Formula; Space group; Case; Theory; Remark; Isotropic ⁸⁷Sr hyperfine coupling a [MHz]; Axial ⁸⁷Sr hyperfine coupling b (A∥ = a + 2b) [MHz]
hexagonal La2O3; P-3m1; pair made of H at an interstitial site and Sr substituting for La, charge -1, spin 1/2, about Cs symmetry, nucleus: Sr with 7 O at 2.44 to 2.87 Å and 1 H at 2.71 Å, part of the defect, 2.71 Å from the atom with the most spin; PBEsol on HSE06 geometries; "this charge is never the stable one; the isotropic part lacks core polarization"; 2.48; -0.04